formula & symmetry & system & method & volume per atom [Å^3/atom] \\
\hline
Ba2LaTaO6 & R-3 & +1.5% biaxial strain in the (0001) plane & PET-OMAD-S (machine-learned potential) & 16.4 \\